First-principles data

Crystal  Space group  System  measured  Functional  Computed bandgap energy [eV]
Sc3Ni2Ga  P4/mmm  (101) surface, 12.0 Å film  -  HSE06  0.00
TiRh₃(111) surface  Pm3̄m  6.6 Å film  bulk TiRh3 (Pm-3m): band gap 0 eV (a metal, no gap)  HSE06  0.00
YInSnBr₆(112̄0) surface  P312  3.7 Å film  -  HSE06  3.17
IrRhZnAl(110) surface  F4̄3m  10.5 Å film  -  optB88-vdW  0.00
SrCo₂Ga₂(100) surface  I4/mmm  4.1 Å film  -  HSE06  0.00
CsKNa₂Te₂(112̄0) surface  P3̄m1  10.7 Å film  -  sX-LDA  2.00
SrMgLaIn(110) surface  P4mm  5.6 Å film  -  HSE06  0.00
SrSO₃(010) surface  P2₁/m  5.3 Å film  -  PBEsol  4.32